r2SCAN+rVV10 run on Sr2Ac2S5 in No. 64 finished: computed minimum vertical gap between the valence and conduction bands = 2.61 eV, computed band gap with SOC = 2.55 eV
HSE06 run on C12H8CdCl2N2 in No. 15 finished: computed minimum vertical gap between the valence and conduction bands = 3.55 eV, computed band gap with SOC = 3.53 eV